Ag3CrO4Br in P4/nmm
functional: PET-MAD-S 1.6 (machine-learned potential)
mean atomic volume: 16.5 A^3/atom